Simulation summary

formula, space group, case, method, remark, result
Sn4OF6, P212121, -, DFT-HSE06, -, enthalpy of formation -2.11 eV atom⁻¹
WCrO4, "Cmmm, No. 65", -, DFT-r2SCAN, not the ground state, lattice parameter along the a axis 6.457 Å; lattice parameter b 6.705 Å; cell length c 2.913 Å; crystallographic density D_x 7.894 g/cc; average nearest-neighbor distance 1.940 Å; closest atom–atom distance 1.904 Å
β-TaNO, P21/c, "(110) surface, 7.0 Å film", HSE12, -, electron affinity (EA) 2.99 eV
Hg3CdSeSTe2, "Pm, No. 6", -, DFT-r2SCAN, -, enthalpy of formation -0.30 eV atom⁻¹